1. Pb3Sn2SeTe4 (space group R3m): hybrid DFT (HSE06) calculated band gap 0.49 eV
2. Cu3VS3Te (space group R3m): DFT (r2SCAN) hole mass (harmonic mean over directions) 0.586 m_e